Simulation summary

CaYPt₂ (P4/mmm), under uniaxial strain of +1.5% in the [001] direction | PET-OMat-S (machine-learned potential) | cell volume per atom 21.7 A^3/atom
LaInSe3 (Pnma) | mBEEF | computed band gap 1.32 eV
Sr₃CaNi₄C₄ (I4̄2m) | DFT-PBEsol | cell volume per atom 16.9 A^3/atom
hafnium disilicide (P6₂22), same cell size and shape as VSi₂ | DFT-r2SCAN | DOS within ~0.2 eV of E_F 0.294 states/eV per atom
KZnP (P4/nmm) | DFT-PBEsol (remark: doubtful: two programs disagree under PBEsol) | κ_L perpendicular to c at room temperature 5.360 W/m-K | c-axis component of the lattice thermal conductivity tensor at room temperature 1.536 W/m-K
La₃Y₂Ta₂O₁₂ (Cm) | r²SCAN+D3(BJ)-ATM | E_f -3.59 eV per atom
NiAg2In (I4/mmm) | r²SCAN+rVV10 | cell volume per atom 16.1 A^3/atom
NiAs-type niobium(II) sulfide (P6₃/mmc) | DFT-PBEsol | DOS within ~0.2 eV of E_F 0.650 states/eV per atom | average band velocity magnitude at E_F 5.462 10⁵ m/s